Computed values

crystal	space group	case	theory	result
half-Heusler BiNiSc	-	-	rSCAN	cell volume per atom 19.9 Å3/atom
Ge3Si	P3m1	+2% biaxial strain in the (0001) plane, other dimensions held	AM05	calculated band gap 0.00 eV